## OH adsorbed on the Mo(110) surface precovered with 5.3 × 10^14 Cl atoms/cm², A = 1.12 nm²
rev-vdW-DF2 results
minimum adsorbate–surface O–Mo distance: 2.12 Å
oxygen–hydrogen bond length in the adsorbate: 0.98 Å